DFT results

formula	space group	method	wavenumber of the lowest-lying optical phonon at the Brillouin zone centre (negative if imaginary) [cm-1]
CuPt-ordered In2PAs	R3m	PET-OMAD-S+D3(BJ) (machine-learned potential)	43.81